Task: estimate the PET-OMAD-S+D3(BJ) (machine-learned potential) result for GaNaTe₂ (I4/mcm, No. 140).
Answer: bulk modulus 31 GPa